Ir on W's site in 2H-WSe2 (P63/mmc) was studied in r2SCAN+rVV10, where its Bader charge on Ir for defect charge state q = +1 equals 0.04 e, its Bader charge on Ir for defect charge state q = 0 equals 0.07 e and its Bader charge on Ir for defect charge state q = -1 equals -0.03 e. The added Ir atom (originally bonded to 3 Ir) carrying 2 Cl and 1 CO on Ir(111) slab with an adatom (1.59 nm² cell) was studied in r2SCAN+rVV10 (remark: a state may be metastable), where its q_Bader(Ir) equals 0.52 e, its sum of the Bader charges of the ligands equals -1.01 e, its outward movement of the Ir atom equals 0.15 Å, its shortest Ir–surface bond length equals 2.54 Å and its CN of Ir to the surface (remaining bonds, excluding ligands) equals 3. In-site Ir (Ir(In)) in bixbyite In2O3 (on the 8a site with 6 O neighbours at a mean 2.18 Å) was studied in r2SCAN, where its Bader charge on Ir for defect charge state q = +3 equals 2.24 e, its Bader charge on Ir for defect charge state q = +2 equals 2.06 e, its Bader charge on Ir for defect charge state q = +1 equals 1.80 e and its Bader charge on Ir for defect charge state q = 0 equals 1.46 e.